Calculated properties

PBEsol on r2SCAN+rVV10 geometries run on a free-standing (100) film of 6 cation layers cut from polar orthorhombic (Pca21) HfO2, polar axis c, 1×2 cell, bare, doped with 1 N for O and 1 F for O per 51 Å² cell, dopants in the middle layers (remark: not checked against measurements; the doped film is only metastable) finished: N incorporation energy from HF and NH3 with H2O formed = 1.904 eV per N, absolute change in vacuum-level offset upon doping = 0.10 eV